crystal  space group  method  G-modulus [GPa]  Young's modulus (Y) [GPa]
Ta5Nb4Ni28  P21/m  r2SCAN meta-GGA  86  229
ZrTaN3  R-3  r2SCAN meta-GGA  100  265
tetragonal bismuth oxytelluride  I4/mmm, #139  r2SCAN+rVV10  39  102
hexagonal Sc₂CrC₃  P6₃/mmc, #194  DFT (PBEsol)  129  313